| compound | system | functional | remark | total Bader charge of the atoms that came from the gas (at the transition state) [e] | total Bader charge of the atoms that came from the gas (with the products adsorbed) [e] |
|---|---|---|---|---|---|
| bare amorphous Al2O3 | etch step CH2F2(g) → CH2F (on 1 Al and 1 O) + F (on 1 Al) (CH2F2 breaking its C-F bond), 1.11 nm² cell | r2SCAN+rVV10 | one patch of a glass that a learned potential made; charges from the smooth valence density | -0.16 | -0.30 |